{"formula": "Ba12PdAu6", "sg": "R-3, rhombohedral", "xc": "r²SCAN", "Fermi-level DOS projected onto Ba 5d orbitals (per eV per Ba atom)": 0.91, "Fermi-level DOS projected onto Pd 4d orbitals (per eV per Pd atom)": 0.038, "Fermi-level DOS projected onto Au 5d orbitals (per eV per Au atom)": 0.026}